Calculated properties

Ba6Mg6In4GaGe (P-62m, No. 189) / mBEEF / enthalpy of formation: -0.31 eV per atom
HfZr5N5 (C2/m) / PET-OMat-S (machine-learned potential) / enthalpy of formation: -1.68 eV per atom
Hf3In5 (Cmmm) / HSE06 hybrid DFT / enthalpy of formation: -0.18 eV per atom
Ta5W (P4/mmm, No. 123) / HSE06 hybrid DFT (remark: doubtful: it includes the strain energy of another functional's geometry) / enthalpy of formation: -0.04 eV per atom
ordered LiTe0.5S1.5 (P21/c, No. 14) / r2SCAN meta-GGA (remark: doubtful: it includes the strain energy of another functional's geometry) / enthalpy of formation: -0.81 eV per atom
Hf2NbVN4 (Cm) / DFT (PBEsol) / enthalpy of formation: -1.53 eV per atom
ordered Zr0.5Ti0.5MoGe (Pmn21, No. 31) / r2SCAN meta-GGA / enthalpy of formation: -0.57 eV per atom
ordered Hf0.75Zr0.25Se0.25Te1.75 (Cm, No. 8) / SevenNet-0 (machine-learned potential) (remark: doubtful: it includes the strain energy of another functional's geometry) / enthalpy of formation: -0.91 eV per atom
Mg3Zn3S4Se2 (P3m1, No. 156) / r2SCAN+rVV10 / enthalpy of formation: -1.26 eV per atom
Ge2Bi2S5 (P-3m1, No. 164) / TPSS (remark: doubtful: it includes the strain energy of another functional's geometry) / enthalpy of formation: -0.31 eV per atom
BaLaAgS3 (P21/m, No. 11) / BLYP (remark: doubtful: it includes the strain energy of another functional's geometry) / enthalpy of formation: -1.75 eV per atom
ordered Si0.5Ge0.125Sn0.375 (P3m1, No. 156) / DFT-LDA (remark: doubtful: it includes the strain energy of another functional's geometry) / enthalpy of formation: 0.14 eV per atom